At the r2SCAN meta-GGA level, GeVS2 in P63/mmc shows a formation enthalpy of -0.69 eV per atom.